MgY2Au (space group P4/mmm, no. 123) by optB88-vdW => electronic density of states near the Fermi level (within about 0.2 eV) 0.811 states/eV per atom, mean Fermi speed 3.266 10⁵ m/s
RbZnAs (space group P-6m2, no. 187) by LDA => C33 66.01 GPa, C44 20.84 GPa, Voigt-Reuss-Hill Poisson ratio ν_VRH 0.230, longitudinal acoustic velocity (polycrystalline average) 4.161 km/s, transverse acoustic velocity vT in polycrystalline form 2.463 km/s, Debye temperature from elastic constants 271.4 K